Task: estimate the optB88-vdW//r²SCAN+rVV10 result for (cyclopentadienyl)tris(dimethylamido)zirconium adsorbed on a full inhibitor layer of aniline (bound by aniline → C6H6N* + ½ H2; 4.5 per nm²), less one molecule per cell, on clean TiN (100) facet (lateral cell area: 1.78 nm²) (remark: not checked against measurements).
Answer: molecular adsorption energy (negative if bound) -1.04 eV

Q: What does ωB97M-V//r²SCAN+rVV10 give for trihydrido(trimethylamine)aluminium adsorbed on a full inhibitor layer of (dimethylamino)trimethylsilane (bound by SiMe3(NMe2) + H* → SiC3H9* + C2H7N; 2.8 per nm²) on a-SiO₂ (4.1 OH/nm²) (lateral cell area: 1.45 nm²) (remark: not checked against measurements; one patch of a glass that a learned potential made; the slab has a lower form)?
A: The molecular adsorption energy (negative if bound) is -0.51 eV.

Q: What does r²SCAN+rVV10 give for H2O adsorbed on a full inhibitor layer of diethyl sulfide (bound by Et2S → C2H5S* + C2H5*; 2.7 per nm²) on bare W(110) (1.48 nm² cell) (remark: this method missed its lab check on layers' densities and losses; the reference surface relaxed to a lower form)?
A: The molecular adsorption energy (negative if bound) is -0.40 eV.

Q: What does optB88-vdW//r²SCAN+rVV10 give for HfCl4 adsorbed on a full inhibitor layer of phenylphosphonic acid (bound by PhPO3H2 + OH* → PC6H5O3* + H* + H2O; 3.3 per nm²), less one molecule per cell, on amorphous HfO2 with 6.7 OH per nm² (1.19 nm² cell) (remark: not checked against measurements; includes a rearrangement of the surface; one patch of a glass that a learned potential made)?
A: The molecular adsorption energy (negative if bound) is -1.65 eV.

Task: estimate the r²SCAN+rVV10 result for tris(acetylacetonato)rhodium adsorbed on a full inhibitor layer of (dimethylamino)trimethylsilane (bound by SiMe3(NMe2) → SiC5H14N* + ½ H2; 1.9 per nm²) on clean Ru(0001) (lateral cell area: 1.57 nm²) (remark: not checked against measurements).
Answer: molecular adsorption energy (negative if bound) -0.86 eV

Q: What does r²SCAN+rVV10 give for H2 adsorbed on amorphous Si3N4 with 4.3 NH2 and 4.3 NH per nm², carrying the product of N-H* + Ru(dmpd)2 → N-Ru(dmpd)* + Hdmpd (lateral cell area: 1.16 nm²) (remark: not checked against measurements; one patch of a glass that a learned potential made; the precursor's own reaction is doubtful; the slab has a lower form)?
A: The molecular adsorption energy (negative if bound) is -0.18 eV.

Task: estimate the optB88-vdW//r²SCAN+rVV10 result for tricarbonyl(trimethylenemethane)ruthenium adsorbed on a full inhibitor layer of thiophene (bound by thiophene → C4H3S* + ½ H2; 4.7 per nm²), less one molecule per cell, on clean Cu(111) (lateral cell area: 1.48 nm²) (remark: not checked against measurements; the inhibitors move aside, over an unknown barrier).
Answer: molecular adsorption energy (negative if bound) -0.89 eV